DFT results

Q: What does PBEsol give for NaLa₂Th₂Os (P3̄m1)?
A: The magnetic moment is 0.00 Bohr magnetons per atom.

Task: estimate the r2SCAN+D4 result for Li₂H₃IO₆ (Cm).
Answer: magnetic moment 0.00 Bohr magnetons per atom

Q: What does r2SCAN give for Ir9HgSn8Sb2 (P-3m1)?
A: The magnetic moment is 0.00 Bohr magnetons per atom.

Task: estimate the r2SCAN result for WOsC (P6₃mc).
Answer: magnetic moment 0.00 Bohr magnetons per atom